[r²SCAN+rVV10] C4H4CdN4O6 (100) surface (P21/c, monoclinic), terminated by a half layer of O, with N, O, O, O, H, H, a half layer of O and H beneath, from the bulk band edges: E_vac − E_VBM = 7.69 eV
[r2SCAN meta-GGA] LaIr3Si7 (R-3c), (11-23) surface, ending in Si over Si and 2 Si, from the bulk band edges: E_vac − E_VBM = 4.32 eV
[HSE06 hybrid DFT] K3GaTe3 (011) surface (P21/c, monoclinic), Te-terminated, with K and Ga beneath, from the bulk band edges: E_vac − E_VBM = 5.13 eV
[HSE06 hybrid DFT] Ga8SbAs7 (100) surface (F-43m, cubic), terminated by a half layer of Ga, with 4 As beneath, from the bulk band edges: E_vac − E_VBM = 4.50 eV
[HSE06 hybrid DFT] In2AsP (001) surface (P-4m2, tetragonal), terminated by a half layer of In, with As beneath, from the bulk band edges: E_vac − E_VBM = 4.91 eV
[HSE06 hybrid DFT] C12H8Ca2O6 (P21/c), (011) surface, ending in HO over H, CH, C (out of CH), C (out of CHO) and H2O, from the bulk band edges: E_vac − E_VBM = 6.43 eV
[HSE06 hybrid DFT] ZrSeS2 (101) surface (P21/m, monoclinic), S-terminated, with Se beneath, from the bulk band edges: E_vac − E_VBM = 5.68 eV
[r²SCAN+rVV10] C14H14MnN2O5S2 (C2/c), (001) surface, ending in H (out of CHS) over half a plane of H, CS (out of CHS), H, C, 2 C, O, CH, C, HO, C, N, H, H, MnO, H, H, N, C, HO, C, CH, O, 2 C, C, H and CHS, from the bulk band edges: E_vac − E_VBM = 4.01 eV